Simulation summary

Calculations on InAgYCa [F$\bar{4}$3m] with r2SCAN meta-GGA yield a CIE L* of 72, an a* (CIELAB colour) of 1, a b* value of -2 and a chroma C* of 3.